Formula; Theory; net magnetization [μ_B/atom]
α-O3Ti2; DFT-PBE; 0.00